Crystal, Case, Functional, Remark, pre-reaction adsorption energy (negative = energetically favorable) [eV], Overall reaction energy ΔE (isolated reactants → isolated products) [eV], Energy of the separated products relative to the separated reactants for the best site identified [eV], pre-desorption reaction energy E_rxn (vs. separated reactants) [eV], ΔE_des (gaseous product) [eV]
α-cristobalite SiO2(101) surface with 4.9 single silanol groups/nm², "reaction O-H* + Ti(OtBu)4 → O-Ti(OtBu)3* + tBuOH (first ligand exchange), A_cell = 1.63 nm²", r²SCAN+rVV10, not checked against measurements, -1.34, -1.09, -1.19, -1.05, -0.03